## cubic ordered Al$_{0.75}$Ga$_{0.25}$N (space group No. 215)
PBE0 results
remark: doubtful: it includes the strain energy of another functional's geometry
mixing energy relative to GaN and AlN in the F-43m structure: 0.165 meV per atom